First-principles data

clean monoclinic HfO<sub>2</sub>(-111) slab, surface Hf atom (bonded to 5 O, and to Cl of the adsorbate; 0.7 Å below the adsorbate-free surface's top heavy atom) beside the adsorbed product of the step SiCl3* → SiCl2* + Cl* (earlier: Si2Cl6 dissociates at its bond to SiCl3; SiCl3 = trichlorosilyl), adsorbed at a surface density of 0.76 × 10¹⁴ per cm²; r2SCAN ΔSCF on r2SCAN+rVV10 geometries (remark: its lab check passed, but had no case like this; the product may have lower forms; less sure for a transition metal in a compound); Hf 4f7/2 CLS relative to the substrate component -0.13 eV; initial-state contribution to the substrate-referenced hafnium 4f7/2 binding-energy shift -0.24 eV; screening component of the substrate-referenced hafnium 4f7/2 binding-energy shift 0.11 eV